DFT results

DFT-PBEsol run on Hg2MgTe4Zn (space group P-4m2) finished: theoretical smallest direct gap = 0.334 eV
DFT-PBEsol run on Nb3Ru5Ti2 (space group P4/mmm) finished: lowest optical phonon at the zone centre (negative if imaginary) = 32.21 cm⁻¹
DFT-HSE06 run on Ag3Co2Ir3 (space group Amm2), lattice parameters set to Co2Ag3Cu3 values finished: density of states within about 0.2 eV of the Fermi level = 0.380 states/eV per atom, spin polarisation near the Fermi level = -28.15 %, largest spin moment on one atom = 2.316 μB
DFT-r2SCAN run on TiCoSi (space group P-62m), -4.5% biaxial strain in the (10-10) plane finished: lattice constant c = 3.537 Å, density = 6.182 g/cm³, mean distance to the nearest neighbour = 2.332 Å, shortest distance from Ti to its first shell of neighbours = 2.485 Å, longest distance from Ti to its first shell of neighbours = 3.201 Å, strain normal to the (10-10) plane = 4.092 %